First-principles data

* tolbachite (Cl2Cu) (C2/m, monoclinic): hybrid DFT (HSE06) computed least direct gap 2.91 eV